Calculated properties

crystal  system  method  remark  solution energy (taking up bixbyite Sc2O3 and giving off monoclinic HfO2) [eV per Sc]
polar o-phase (Pca21) HfO2 (001) film with 6 layers of metal ions and vacuum on both sides  c-axis polarization, 1×2 cell (52 Å²) containing 1 O vacancy and 2 Sc in place of Hf, the dopants in the outermost cation plane on the P− side, with 2 OH⁻ adsorbed on P+ and 2 H⁺ on P−  PBEsol on r2SCAN+rVV10 geometries  not checked against measurements  -0.298